Calculated properties

Li2N2Sn in #164, neutral tin vacancy, 45-atom supercell, referenced to the pure elements by MACE-MPA-0 (machine-learned potential) → defect formation energy 3.30 eV
Ge2SSe in Pmn21, I substituting for S, 1 in 8 by rVV10 → lattice parameter a 3.850 Å, lattice constant b 11.15 Å, lattice parameter c 4.510 Å, mean dopant-site bond length (CN = 3) 3.017 Å, ΔV_atom/V_atom 2.135 %